DFT results

Y3MgAlS7 (P63) by r2SCAN meta-GGA -> 298 K rms displacement ⟨u_c²⟩^(1/2) of yttrium atoms 0.090 Å, 298 K rms displacement ⟨u_⊥c²⟩^(1/2) of yttrium atoms 0.092 Å, 298 K rms displacement ⟨u_c²⟩^(1/2) of magnesium atoms 0.084 Å, 298 K rms displacement ⟨u_⊥c²⟩^(1/2) of magnesium atoms 0.090 Å, 298 K rms displacement ⟨u_c²⟩^(1/2) of aluminum atoms 0.076 Å, 298 K rms displacement ⟨u_⊥c²⟩^(1/2) of aluminum atoms 0.092 Å
Cu2ZnSiSe4 (I-4) by r2SCAN meta-GGA -> 298 K rms displacement ⟨u_c²⟩^(1/2) of copper atoms 0.126 Å, 298 K rms displacement ⟨u_⊥c²⟩^(1/2) of copper atoms 0.128 Å, 298 K rms displacement ⟨u_c²⟩^(1/2) of zinc atoms 0.111 Å, 298 K rms displacement ⟨u_⊥c²⟩^(1/2) of zinc atoms 0.113 Å, 298 K rms displacement ⟨u_c²⟩^(1/2) of silicon atoms 0.087 Å, 298 K rms displacement ⟨u_⊥c²⟩^(1/2) of silicon atoms 0.089 Å
Ga4SnS7 (Pc, monoclinic) by r2SCAN meta-GGA -> u_rms(Ga) along a at 298 K 0.103 Å, root mean square displacement (RMSD) of Ga along the crystallographic b axis at 298 K 0.109 Å, 298 K rms displacement ⟨u_c²⟩^(1/2) of gallium atoms 0.108 Å, u_rms(Sn) along a at 298 K 0.130 Å, root mean square displacement (RMSD) of Sn along the crystallographic b axis at 298 K 0.121 Å, 298 K rms displacement ⟨u_c²⟩^(1/2) of tin atoms 0.172 Å
BaMn2(P2O7)2 (P-1, triclinic) by r2SCAN+U -> u_rms(Ba) along a at 298 K 0.115 Å, root mean square displacement (RMSD) of Ba along the crystallographic b axis at 298 K 0.085 Å, 298 K rms displacement ⟨u_c²⟩^(1/2) of barium atoms 0.128 Å, u_rms(Mn) along a at 298 K 0.066 Å, root mean square displacement (RMSD) of Mn along the crystallographic b axis at 298 K 0.063 Å, 298 K rms displacement ⟨u_c²⟩^(1/2) of manganese atoms 0.085 Å
GaRuF6 (R-3, rhombohedral) by r2SCAN meta-GGA -> 298 K rms displacement ⟨u_c²⟩^(1/2) of gallium atoms 0.073 Å, 298 K rms displacement ⟨u_⊥c²⟩^(1/2) of gallium atoms 0.077 Å, 298 K rms displacement ⟨u_c²⟩^(1/2) of ruthenium atoms 0.068 Å, 298 K rms displacement ⟨u_⊥c²⟩^(1/2) of ruthenium atoms 0.071 Å, 298 K rms displacement ⟨u_c²⟩^(1/2) of fluorine atoms 0.105 Å, 298 K rms displacement ⟨u_⊥c²⟩^(1/2) of fluorine atoms 0.100 Å
AgScHfS4 (Imma) by r2SCAN meta-GGA -> u_rms(Hf) along a at 298 K 0.088 Å, root mean square displacement (RMSD) of Hf along the crystallographic b axis at 298 K 0.106 Å, 298 K rms displacement ⟨u_c²⟩^(1/2) of hafnium atoms 0.093 Å, u_rms(S) along a at 298 K 0.093 Å, root mean square displacement (RMSD) of S along the crystallographic b axis at 298 K 0.097 Å, 298 K rms displacement ⟨u_c²⟩^(1/2) of sulfur atoms 0.093 Å
InS (Pnnm, orthorhombic) by r2SCAN meta-GGA -> u_rms(In) along a at 298 K 0.135 Å, root mean square displacement (RMSD) of In along the crystallographic b axis at 298 K 0.100 Å, 298 K rms displacement ⟨u_c²⟩^(1/2) of indium atoms 0.111 Å, u_rms(S) along a at 298 K 0.127 Å, root mean square displacement (RMSD) of S along the crystallographic b axis at 298 K 0.101 Å, 298 K rms displacement ⟨u_c²⟩^(1/2) of sulfur atoms 0.105 Å
TbMnO3 (Pnma) by r2SCAN+U -> u_rms(Tb) along a at 298 K 0.063 Å, root mean square displacement (RMSD) of Tb along the crystallographic b axis at 298 K 0.067 Å, 298 K rms displacement ⟨u_c²⟩^(1/2) of terbium atoms 0.068 Å, u_rms(Mn) along a at 298 K 0.069 Å, root mean square displacement (RMSD) of Mn along the crystallographic b axis at 298 K 0.058 Å, 298 K rms displacement ⟨u_c²⟩^(1/2) of manganese atoms 0.060 Å